DFT results

- a-SiO<sub>2</sub> with a surface fluorine concentration of 4.1 at./nm², etch step (*O)SiF3 + HF(g) + NH3(g) → *OH + NH3(g) + SiF4(g) (HF breaking the last Si-O back bond, with NH3 as the proton's relay; once the site has reacted with 1 HF), at the Si that starts bonded to F at 1.56, F at 1.57, F at 1.57 and O at 1.61 Å, whose 1.61 Å bond breaks, 1.45 nm² cell: r2SCAN+rVV10 (remark: one edge is a state of the slab's back; one patch of a glass that a learned potential made; one site of one small amorphous model; the surface is metastable, as it has a lower form) energy of the highest occupied state of the initial slab, referenced to vacuum -8.87 eV, slab conduction band minimum (CBM) including surface states, relative to vacuum, before reaction -2.41 eV, top of the slab's occupied states relative to vacuum at the end of the step, with any evolved gas removed -8.33 eV, lowest unoccupied energy level of the slab relative to vacuum after the reaction step and removal of any gaseous product -1.90 eV
- (100) silicon with a 2×1 dimer reconstruction and every dimer atom singly I-terminated, etch step (*Si)2(*SiI)SiI + I2(g) → (*Si)(*SiI)SiI2 + *SiI (I2 breaking the Si-Si back bond), 1.18 nm² cell: r2SCAN+rVV10 (remark: includes the strain of a crowded layer; its k-points omit Γ, so the gap may be too wide) energy of the highest occupied state of the initial slab, referenced to vacuum -5.53 eV, slab conduction band minimum (CBM) including surface states, relative to vacuum, before reaction -4.13 eV